Calculated properties

[Boltzmann equation in the hybrid HSE06] Cu2InAlTe4 (space group I-4, #82), temperature: 300: mean lattice thermal conductivity at 300 K by the Boltzmann equation in HSE06 = 6.71 W/(m K), lattice thermal conductivity in its worst direction at 300 K by the Boltzmann equation in HSE06 = 6.68 W/(m K), ratio of the best direction's lattice thermal conductivity to the worst's at 300 K by the Boltzmann equation in HSE06 = 1.01, mean width of the phonons, as a share of their frequency, at 300 K by the Boltzmann equation in HSE06 = 1.30 %, share of the lattice thermal conductivity that is tunnelling between modes at 300 K by the Boltzmann equation in HSE06 = 1.00 %